| compound | space group | system | theory | remark | result |
|---|---|---|---|---|---|
| ZrO<sub>2</sub> (polar orthorhombic, No. 29) doped with Y and Mo on 6.25% and 3.12% of the cation sites respectively | - | unstressed, one Zr<sub>29</sub>Y<sub>2</sub>MoO<sub>64</sub> SQS, uniform polarization inversion, polar → tetragonal → reversed polar | DFT-r2SCAN | the same calculation in r2SCAN+rVV10 missed its lab check; real films switch at far lower fields | intrinsic coercive field from the path's steepest slope (forward) 7.6 MV/cm; intrinsic coercive field from the path's steepest slope (backward) 7.3 MV/cm |
| Sb substituted for one Ta atom 0.6 Å beneath the N-terminated (10-11) surface of ε-TaN | - | Sb shifts off the site during geometry optimization | rev-vdW-DF2 | metastable, as a structure with a displaced host atom lies lower | height of Sb above the clean surface's top atoms 0.69 Å; displacement of Sb from the lattice site 1.56 Å; distance from Sb to the nearest N 2.11 Å; distance from Sb to the nearest Ta 2.98 Å; Bader charge of Sb 0.56 e; largest displacement of a host atom 0.12 Å |
| hydroxylated monoclinic HfO<sub>2</sub>(001) surface (7.6 bridging OH/nm²) | - | Cl atom (bonded to Hf; one of 2 alike) of intact adsorbed HfCl4, adsorbate coverage of 0.95 per nm² | HSE06 ΔSCF on r²SCAN+rVV10 geometries | its lab check passed, but had no case like this; partly dissociated, with a bond stretched by over 18% | core-level Cl 2p3/2 binding energy (from the vacuum level of the adsorbate-free surface, calibrated to one measured line) 203.02 eV |
| As<sub>2</sub>Se<sub>3</sub> | C2/m | Ag at the As position, Wyckoff letter i, multiplicity 4, bonded to 6 Se, mean bond length 2.68 Å | DFT-HSE06 | - | distance from the Ag atom to its nearest neighbour, Se (charge 0) 2.64 Å; displacement of the Ag atom from the lattice site (charge 0) 0.12 Å; distance from the Ag atom to its nearest neighbour, Se (charge -1) 2.57 Å; displacement of the Ag atom from the lattice site (charge -1) 0.06 Å; distance from the Ag atom to its nearest neighbour, Se (charge -2) 2.58 Å; displacement of the Ag atom from the lattice site (charge -2) 0.57 Å |
| IrAl (CsCl prototype), Σ5 (310)[001] symmetric tilt GB, Mo on Ir site | - | area per solute atom of 0.85 nm² | DFT-PBEsol | not checked against measurements | Rice-Wang change in the work of separation per solute atom (negative if embrittling) (solute at its most stable site on either fracture surface) 0.56 eV |
| LuSi | Cmcm | lutetium atoms randomly occupying silicon lattice sites, concentration 12% on the silicon sublattice, 6.2 per 100 sites overall | DFT-PBEsol | many defects may have changed form on relaxing; a cell changed shape, which a film might not allow | density of states at the Fermi level 0.59 states/(eV atom) |
| product complex of the gas-phase protolysis Sn(N(CH<sub>3</sub>)<sub>2</sub>)4 + HCOOH → Sn(N(CH<sub>3</sub>)<sub>2</sub>)3(HCOO) + HN(CH<sub>3</sub>)<sub>2</sub> | - | singlet state | PBE0-D3(BJ)//ωB97X-D3(BJ) | not checked against measurements | enthalpy at 298 K relative to the separated reactants -104.3 kJ/mol |
| O vacancy near the SiO<sub>2</sub> interface on the polar faces of 4H-SiC (model 3) | - | 4.4 Å into amorphous SiO<sub>2</sub> from interface 2 (C face, (000-1), of 4H-SiC), site bonded to 2 Si | DFT-r2SCAN | one site in one model; a metastable level in HSE06; the same calculation in HSE06 missed its lab check | transition level above valence band of 4H-SiC (+2/+1) 0.06 eV |
| the reaction CH2* → CH* + H* on Ir(100) | - | - | harmonic transition-state theory on r²SCAN+rVV10//rev-vdW-DF2 | the same calculation in rev-vdW-DF2 missed its lab check on barriers | log10 of the forward rate constant in s⁻¹ (200 °C) 12.6; log10 of the forward rate constant in s⁻¹ (300 °C) 12.8; log10 of the forward rate constant in s⁻¹ (400 °C) 12.9; log10 of the backward rate constant in s⁻¹ (300 °C, per site at unit coverages) 3.3 |
| (100) germanium with a 2×1 dimer reconstruction and every dimer atom singly F-terminated | - | etch step (*Ge)2(*GeF)GeF + NH3(g) → (*Ge)2(*GeF)Ge(NH2) + HF(g) (NH3 replacing F), 1.28 nm² surface cell | HSE06-D3(BJ)//r²SCAN+rVV10 | its k-points omit Γ, so the gap may be too wide | calculated gap of the thin slab with its surface states (before the step) 1.75 eV; highest occupied level of the slab (before the step, relative to vacuum) -7.59 eV; lowest unoccupied level of the slab (before the step, relative to vacuum) -5.84 eV; calculated gap of the thin slab with its surface states (after the step, with any gaseous product gone) 1.73 eV; highest occupied level of the slab (after the step, with any gaseous product gone, relative to vacuum) -7.03 eV; lowest unoccupied level of the slab (after the step, with any gaseous product gone, relative to vacuum) -5.30 eV |
| gas-phase ligand-exchange reaction Rh(hfac)(CO)<sub>2</sub> + AlH(CH<sub>3</sub>)<sub>2</sub> → RhH(CO)<sub>2</sub> + Al(hfac)(CH<sub>3</sub>)<sub>2</sub> | - | hfac: hexafluoroacetylacetonate | transition-state theory with Eckart tunneling on PBE0-D3(BJ)//ωB97X-D3(BJ) | not checked against measurements; overstated, as the saddle lies below the reactants | log10 of the rate constant in cm³ molecule⁻¹ s⁻¹ (100 °C, high-pressure limit) -12.2; log10 of the rate constant in cm³ molecule⁻¹ s⁻¹ (200 °C, high-pressure limit) -12.8; log10 of the rate constant in cm³ molecule⁻¹ s⁻¹ (300 °C, high-pressure limit) -13.2; log10 of the rate constant in cm³ molecule⁻¹ s⁻¹ (400 °C, high-pressure limit) -13.5 |
| otherwise clean InAs(001) with the β2(2×4) reconstruction | - | reaction C2H5* → H* + C2H4(g) (β-hydride elimination; the group's β H atom goes to a surface As atom that is bonded to its site) at a threefold atom at the trench's edge and the dimer atom that it bears (In-C2H5 and bare As), 2.96 nm² surface cell | rev-vdW-DF2//r²SCAN+rVV10 | not checked against measurements | activation barrier (from the start of the path) 1.34 eV; reverse barrier (from the adsorbed products) 0.55 eV |
| ordered Ga<sub>0.5</sub>Al<sub>0.5</sub>Sb | P-4m2 | Ta at the Ga position, ordered alloy | r²SCAN+rVV10 with HSE06 band edges | - | highest stable charge 1 e; lowest stable charge 0.00 e |
| wurtzite AlN | P63mc | Os on Al's site, net spin 0 μB at charge +1 and 1 μB at charge 0 | HISS + one-dimensional multiphonon theory with HSE06 coupling | from an extrapolated curve; other routes probably dominate; such values missed their lab check badly, and real capture can be far faster | direct multiphonon capture cross-section at 300 K (electron capture at charge +1) 3.1e-23 cm² |
| the aqueous cleavage of the Si-H bond of SiH2(OH)-H by water | - | 3 further explicit waters, in pure water, associative path | ωB97M-V/SMD//B3LYP-D4 | this method missed its lab check | gas-phase electronic part of the Gibbs energy barrier at 25 °C 55.8 kJ/mol; continuum solvation part of the Gibbs energy barrier at 25 °C 8.8 kJ/mol; zero-point part of the Gibbs energy barrier at 25 °C 2.1 kJ/mol; thermal enthalpy part of the Gibbs energy barrier at 25 °C -5.3 kJ/mol; entropic (-TΔS) part of the Gibbs energy barrier at 25 °C 47.1 kJ/mol |
| NiSi | Pnma | interstitial O, another low site, O next to 3 Si, host Ni displaced off the lattice sites, 1.17 Å from the nearest ideal Ni site | RPBE on rescaled r²SCAN geometries | not checked against measurements | relative energy (above r2SCAN's most stable site, which has O next to 1 Si and 3 Ni; without zero-point energy) -0.08 eV |